First-principles data

formula  space group  case  theory  Seebeck coefficient at 600 K and an electron concentration of 10²⁰ cm⁻³ with a scattering rate proportional to the density of states [μV K⁻¹]  Seebeck coefficient α at 600 K for 10²⁰ cm⁻³ hole doping with relaxation time τ ∝ 1/DOS [μV K⁻¹]
As1 Ge1 P1 Zn1  I212121, #24  temperature: 600, bands: hse06, doping: 20  Boltzmann transport with scattering in proportion to the density of states (r²SCAN's bands fitted to HSE06's, with spin-orbit coupling)  -103  117